{"formula": "low-density amorphous InGaZnO4 (5.24 g/cm³)", "case": "Ga atom (bonded to 4 O at 1.81 to 1.87 Å), melt-quench model no. 7, without defects", "xc": "DFT (r2SCAN)", "remark": "such values missed their lab check; a learned potential made the glass", "quadrupole coupling C_Q of ⁷¹Ga [MHz]": -17.1, "field-gradient asymmetry η": 0.88}